Within r2SCAN+rVV10, one Cr atom on free-standing pristine graphene, at 6% biaxial tension (where it lands) is found to have a Bader effective charge of Cr, positive for electron loss of 0.65 e and a shortest Cr–C interatomic distance of 2.45 Å. Cr on Sc's site at the coherent twin boundary on (111) in Al3Sc (Pm-3m) was studied in DFT (r2SCAN), where its Bader charge of Cr at the site nearest the fault plane equals 0.20 e, its nearest-neighbour distance of Cr at the site closest to the fault plane equals 2.813 Å, its Bader charge on Cr in the bulk-like region far from the fault equals 0.20 e, its Cr nearest-neighbour distance far from the fault plane equals 2.828 Å and its ΔV_rel at a site remote from the fault plane equals -6.6 Å³. Cr dopant at an Ti lattice site, cation-plane coherent TB on (111), in TiN (titanium nitride) (Fm-3m, No. 225) was studied in DFT (r2SCAN), where its Bader charge of Cr at the site nearest the fault plane equals 1.33 e, its nearest-neighbour distance of Cr at the site closest to the fault plane equals 2.131 Å, its Bader charge on Cr in the bulk-like region far from the fault equals 1.56 e, its Cr nearest-neighbour distance far from the fault plane equals 2.088 Å and its ΔV_rel at a site remote from the fault plane equals -1.1 Å³. Within rev-vdW-DF2, single Cr atom on freestanding 1H-NbS2 monolayer with an S divacancy formed by removing the top and bottom S atoms of one column (where it lands) is found to have a Bader effective charge of Cr, positive for electron loss of 0.60 e, a Cr magnetic moment (Hirshfeld) of 3.35 μB, a total spin magnetic moment of 2.56 μB, a shortest Cr–S interatomic distance of 2.31 Å and a shortest Cr–Nb interatomic distance of 2.70 Å. single Cr atom on free-standing ML h-BN with an B-rich 5-7 tilt grain boundary (B-B bonds, misorientation 21.8°) (where it lands from above) was studied in r2SCAN+rVV10, where its Bader effective charge of Cr, positive for electron loss equals 0.28 e, its Cr magnetic moment (Hirshfeld) equals 5.36 μB, its total spin magnetic moment equals 6 μB and its shortest Cr–B interatomic distance equals 2.48 Å. A Cr atom (bonded to 6 C) of intact adsorbed Cr(CO)6 on pristine p(2×2)-reconstructed Si(100) with buckled dimers (coverage 0.85 per nm²) was studied in r2SCAN on r2SCAN+rVV10 geometries (remark: less sure, as electrons probably drifted into a level that the hole pulls down), where its Cr Bader charge (core-hole state, incl. hole charge) equals 0.99 e and its adsorbate's uptake of Bader electrons in response to core ionisation (overstates the charge transfer) equals 0.28. Within r2SCAN on r2SCAN+rVV10 geometries, a Cr atom (in C4CrO4; bonded to 4 C, and to 3 Ir of the surface) of reacted Cr(CO)6 (split into C4CrO4 (on Ir) and 2 × CO (on Ir)) on pristine iridium (111) substrate (coverage 0.98 per nm²) (remark: other products may be lower) is found to have an atoms-in-molecules (AIM) charge on Cr in the ground state of 1.15 e, a Cr Bader charge (core-hole state, incl. hole charge) of 0.88 e and an adsorbate's uptake of Bader electrons in response to core ionisation (overstates the charge transfer) of 1.01. single Cr atom on Se-deficient freestanding monolayer GaSe, one Se atom removed from the top surface (where it lands from below) was studied in r2SCAN+rVV10, where its Bader effective charge of Cr, positive for electron loss equals 0.78 e, its Cr magnetic moment (Hirshfeld) equals 4.58 μB, its total spin magnetic moment equals 4 μB and its shortest Cr–Se interatomic distance equals 2.58 Å. A Cr atom (in C4CrO4; bonded to 4 C, and to 3 Ru of the surface) of reacted Cr(CO)6 (split into C4CrO4 (on Ru) and 2 × CO (on Ru)) on pristine ruthenium (0001) substrate (coverage 0.99 per nm²) was studied in r2SCAN on r2SCAN+rVV10 geometries (remark: other products may be lower), where its atoms-in-molecules (AIM) charge on Cr in the ground state equals 1.14 e, its Cr Bader charge (core-hole state, incl. hole charge) equals 0.84 e and its adsorbate's uptake of Bader electrons in response to core ionisation (overstates the charge transfer) equals 1.03. Cr on Rh's site at the coherent twin boundary on (111) in Rh (Fm-3m) was studied in DFT (r2SCAN), where its Bader charge of Cr at the site nearest the fault plane equals 1.00 e, its nearest-neighbour distance of Cr at the site closest to the fault plane equals 2.669 Å, its Bader charge on Cr in the bulk-like region far from the fault equals 1.02 e, its Cr nearest-neighbour distance far from the fault plane equals 2.668 Å and its ΔV_rel at a site remote from the fault plane equals -0.7 Å³. one Cr atom on a free-standing 1H-WS2 sheet with a WS3 vacancy complex cut from the top side, three S neighbours of the missing W being absent (where it lands from above) was studied in r2SCAN+rVV10, where its Bader effective charge of Cr, positive for electron loss equals 0.96 e, its Cr magnetic moment (Hirshfeld) equals 2.65 μB, its total spin magnetic moment equals 2 μB, its shortest Cr–S interatomic distance equals 2.27 Å and its shortest Cr–W interatomic distance equals 2.86 Å. Substitutional Cr on the Al site at the [001](110) unstable stacking fault in RuAl (ruthenium aluminide) (Pm-3m, No. 221) was studied in DFT (r2SCAN) (remark: this method probably overstates the magnetism), where its Bader charge of Cr at the site nearest the fault plane equals 0.75 e, its nearest-neighbour distance of Cr at the site closest to the fault plane equals 2.321 Å, its Bader charge on Cr in the bulk-like region far from the fault equals 0.88 e and its Cr nearest-neighbour distance far from the fault plane equals 2.542 Å. one Cr atom on a defect-free, freestanding hexagonal SiO2 bilayer (where it lands) was studied in r2SCAN+rVV10, where its Bader effective charge of Cr, positive for electron loss equals 0.09 e, its Cr magnetic moment (Hirshfeld) equals 5.76 μB, its total spin magnetic moment equals 6 μB, its shortest Cr–O interatomic distance equals 3.50 Å and its shortest Cr–Si interatomic distance equals 4.17 Å. Within r2SCAN+rVV10, 1T-HfSe2 monolayer, free-standing, with one top-side Se point vacancy and one Cr atom (where it lands from below) is found to have a Bader effective charge of Cr, positive for electron loss of 0.83 e, a shortest Cr–Se interatomic distance of 2.40 Å and a shortest Cr–Hf interatomic distance of 3.20 Å. one Cr atom on suspended single-layer 1T-PtSe2 with a closest-spaced pair of V_Se, one per face (where it lands) was studied in r2SCAN+rVV10, where its Bader effective charge of Cr, positive for electron loss equals 0.95 e, its Cr magnetic moment (Hirshfeld) equals 3.89 μB, its total spin magnetic moment equals 4 μB and its shortest Cr–Pt interatomic distance equals 2.50 Å. one Cr atom on a substrate-free 1H-MoTe2 single layer with an isolated Te vacancy in the upper atomic plane of Te (where it lands from above) was studied in r2SCAN+rVV10, where its Bader effective charge of Cr, positive for electron loss equals 0.55 e, its Cr magnetic moment (Hirshfeld) equals 4.07 μB, its total spin magnetic moment equals 4 μB and its shortest Cr–Mo interatomic distance equals 2.69 Å. one Cr atom on free-standing monolayer 1H-MoSe2 with one Se vacancy in the upper face (where it lands from above) was studied in r2SCAN+rVV10, where its Bader effective charge of Cr, positive for electron loss equals 0.66 e, its Cr magnetic moment (Hirshfeld) equals 4.11 μB, its total spin magnetic moment equals 4 μB and its shortest Cr–Mo interatomic distance equals 2.71 Å. Within DFT (r2SCAN), chromium on the copper sublattice at the γus configuration for (110) slip by 1/2[1-10] in Cu (copper) (Fm-3m, No. 225) is found to have a Bader charge of Cr at the site nearest the fault plane of 0.74 e, a nearest-neighbour distance of Cr at the site closest to the fault plane of 2.394 Å, a Bader charge on Cr in the bulk-like region far from the fault of 0.75 e, a Cr nearest-neighbour distance far from the fault plane of 2.564 Å and a ΔV_rel at a site remote from the fault plane of 3.8 Å³. Cr_Au at the (111) intrinsic stacking fault in Au (gold) (Fm-3m, No. 225) was studied in DFT (r2SCAN), where its Bader charge of Cr at the site nearest the fault plane equals 1.02 e, its nearest-neighbour distance of Cr at the site closest to the fault plane equals 2.885 Å, its Bader charge on Cr in the bulk-like region far from the fault equals 1.03 e, its Cr nearest-neighbour distance far from the fault plane equals 2.885 Å and its ΔV_rel at a site remote from the fault plane equals -1.8 Å³. one Cr atom on free-standing monolayer 1H-WSe2 with one Se vacancy in the upper face (where it lands from above) was studied in r2SCAN+rVV10, where its Bader effective charge of Cr, positive for electron loss equals 0.66 e, its Cr magnetic moment (Hirshfeld) equals 4.02 μB, its total spin magnetic moment equals 4 μB and its shortest Cr–W interatomic distance equals 2.71 Å. Within DFT (r2SCAN), Cr replacing Mo at the coherent twin interface with (112) twin plane in Mo (molybdenum) (Im-3m, No. 229) is found to have a Bader charge of Cr at the site nearest the fault plane of 0.35 e, a nearest-neighbour distance of Cr at the site closest to the fault plane of 2.729 Å, a Bader charge on Cr in the bulk-like region far from the fault of 0.25 e, a Cr nearest-neighbour distance far from the fault plane of 2.693 Å and a ΔV_rel at a site remote from the fault plane of -3.7 Å³.